{"formula": "Ca:Hf0.5Zr0.5O2 in the antipolar Pbca phase, 6.25 cation% Ca, with compensating V_O on 3.12% of O sites", "case": "in-plane lattice fixed to the polar phase's (111) plane at +2% biaxial strain, most stable orientation of this phase, one Hf15Zr15Ca2O62 special quasirandom structure", "xc": "HSE06 on r²SCAN+rVV10 geometries", "remark": "not checked against measurements", "highest filled level relative to the polar Pca21 film's (aligned at the anions) [eV]": -0.08, "lowest empty level relative to the polar Pca21 film's (aligned at the anions) [eV]": 0.03}
{"formula": "Rh atom inserted into amorphous AlN", "case": "q = +2, midgap Fermi level, mean over the most stable site in each supercell", "xc": "DD-PBE0 on r²SCAN geometries", "remark": "not checked against measurements; a learned potential made the glass; charge or spin leaves the guest in some cells", "solution energy (against a free Rh atom) [eV]": -1.86}
{"formula": "tetragonal SrTiO3", "sg": "I4/mcm", "case": "Mg on Ti's site next to Nb on Ti's site, charge -1", "xc": "r2SCAN", "Bader charge of Ti (mean over 2 atoms 4.3 Å from the defect's centre) [e]": 2.27, "Bader charge of Sr (mean over 3 atoms 4.7 Å from the defect's centre) [e]": 1.62, "Bader charge of Ti (one atom 5.8 Å from the defect's centre) [e]": 2.28}
{"formula": "bare ZrN(100) surface", "case": "ordered monolayer of the amine C8H19N (R-NH2 → RNH2*, R = octyl), grafting density 4.77 molecules/nm², 1 per simulation cell", "xc": "rev-vdW-DF2", "number of gauche bonds in the tails [per cell]": 0, "mean number of bonds to the surface [per molecule]": 1, "bond length from the molecule's N to the surface's Zr [Å]": 2.45}
{"formula": "bare GaAs(110) surface", "case": "C atom (in C2H6N; bonded to 3 H and N; one of 2 alike) of the adsorbed product of the step Ti(NMe2)4 → Ti(NMe2)3* + NMe2*, surface coverage 0.74 nm⁻²", "xc": "HSE06 ΔSCF on r²SCAN+rVV10 geometries", "remark": "not checked against measurements; the product may have lower forms", "core-level C 1s binding-energy shift (relative to C bonded to 3 H and N in gaseous Ti(NMe2)4, a mean over 8 such atoms) [eV]": -0.85}
{"formula": "non-crystalline In-Zn oxide of metal composition In:Zn = 2:1", "case": "O atom (bonded to 3 In and 1 Zn; 2.58 Å from the defect) at an O vacancy holding one H (charge -1; as H on metal; the missing O was bonded to 3 In; nearest metals In at 1.9 Å, In at 2.0 Å, In at 2.7 Å, Zn at 3.0 Å and Zn at 3.1 Å)", "xc": "r2SCAN", "remark": "such values missed their lab check; a learned potential made the glass; it may ionize in a larger cell; metals trap two of the electrons, and in HSE06 such forms are almost never as stable as charge +1", "quadrupole coupling C_Q of ¹⁷O [MHz]": 2.38, "field-gradient asymmetry η": 0.08}
{"formula": "H-terminated Si(111) (one H per surface Si) after addition of 2.6 HF per nm²", "case": "recoil ejection of Si2HF3 from the surface, recoil group: whole Si2HF3, direction: outward normal, Si-Si bonds to surface: 2, depth of group's Si below highest atom: 2.96 Å, cell: 1.15 nm², temperature: 0 K", "xc": "PBEsol on r²SCAN geometries", "remark": "the same calculation in r2SCAN missed its lab check on differences between elements' cohesive energies", "frozen-atom removal energy (to take neutral Si2HF3 far away with every atom frozen) [eV]": 4.98}
{"formula": "reaction Cu(hfac)(vtms)(g) + [AlI3]2(g) + 2 H2(g) → CuAl(s) + Al(hfac)I2(g) + vtms(g) + 4 HI(g)", "case": "hfac: hexafluoroacetylacetonate, vtms: vinyltrimethylsilane, SiC5H12", "xc": "ωB97M(2) with measured sublimation enthalpies and rev-vdW-DF2's formation energy of the solid", "remark": "the same calculation in ωB97M-V missed its lab check", "reaction enthalpy at 298 K [eV]": 2.82}
{"formula": "3-atom rhenium cluster supported on monolayer PtSe2 in the 1T phase", "case": "minimum-energy surface-parallel geometry", "xc": "r²SCAN+rVV10", "remark": "the flat form isn't level", "shortest Re-Re distance within the cluster [Å]": 2.21, "shortest distance to a surface Se atom [Å]": 2.36, "net Bader charge on the cluster [e]": 1.01, "net Hirshfeld spin moment on the cluster [μB]": 3.1, "adhesion energy against the free cluster frozen in this shape (positive if bound) [eV]": 4.84}
{"formula": "monoclinic Ga2O3", "case": "technetium on the gallium site, charge +1, spin 3/2, on the Ga site with 6 O at a mean 2.00 Å, about Cs symmetry, nucleus: O with 2 Ga at 1.86 to 1.99 Å and 1 Tc at 1.97 Å, 1.97 Å from the atom with the most spin, mean of 2 alike", "xc": "r²SCAN on HSE06 geometries", "quadrupole coupling eQVzz/h of ¹⁷O [MHz]": 4.76, "net spin on the atom (in its Voronoi cell) [electrons]": 0.113}
{"formula": "MoCl4 adsorbed on Mo(110) with an Al precoverage of 14.3 nm⁻²", "case": "cell cross-section 1.12 nm^2", "xc": "optB88-vdW//rev-vdW-DF2", "remark": "the same calculation in rev-vdW-DF2 missed its lab check on clean surfaces; it may split as it lands", "adsorption energy (negative if bound) [eV]": -3.55}
{"formula": "single F-for-O substitution in an amorphous oxide with cation composition In:Ga:Zn = 1:1:2", "case": "for E_F at the conduction band minimum and ½F2 and ½O2 reservoirs, at the oxygen site formerly bound to gallium at 1.79 and 1.85 Å and zinc at 1.94 Å", "xc": "HSE06 (relaxed in HSE06)", "remark": "a learned potential made the glass; not checked against measurements; one site in one model; it settled at another place or with other bonds", "formation energy (charge +1) [eV]": -0.49}
{"formula": "unmodified tantalum (110)", "case": "ordered monolayer of the thiol C6HF5S (R-SH → RS* + ½ H2, R = pentafluorophenyl), grafting density 3.72 molecules/nm², 2 per simulation cell", "xc": "BEEF-vdW on rev-vdW-DF2 geometries", "remark": "this kind of calculation missed its lab check; such changes were mostly too negative; a packing with broken molecules is lower, so the layer may not last", "change in work function on coating [eV]": -0.17}
{"formula": "non-crystalline Ga-Zn oxide of metal composition Ga:Zn = 2:1", "case": "O atom (bonded to 2 Ga and 1 Zn; 2.20 Å from the defect) at an O vacancy (charge 0; the missing O was bonded to 2 Ga and 1 Zn; nearest metals Ga at 1.6 Å, Zn at 1.8 Å, Ga at 2.3 Å, Ga at 2.5 Å and Zn at 3.4 Å)", "xc": "LAK on r²SCAN geometries", "remark": "such values missed their lab check; a learned potential made the glass", "quadrupole coupling C_Q of ¹⁷O [MHz]": 4.05}
{"formula": "TiSi2", "sg": "Cmcm", "case": "interstitial Zn", "xc": "r2SCAN", "remark": "not checked against measurements", "solution energy (against bulk Zn) [eV]": 3.58}
{"formula": "breaking of the Nb-O bond in a cluster model of Nb2O5, NbO(OH)2-ONbO(OH)2, on reaction with HF2⁻ in the aqueous phase", "case": "extra explicit waters: 3, etchant: 1 M, path: new group binds to the metal first", "xc": "LC-ωPBE-D3(BJ)/SMD//B3LYP-D4", "remark": "this method missed its lab check; in ωB97M-V/SMD it lies below a neighboring minimum, so is no barrier from that side; includes the metal's uptake of water; the metal may hold too few waters; forms with a further bridge, which can be much lower, were left out", "Gibbs energy of the first transition state relative to the separated reactants (Nb-F forms and H transfer, 25 °C) [kJ/mol]": -19.2}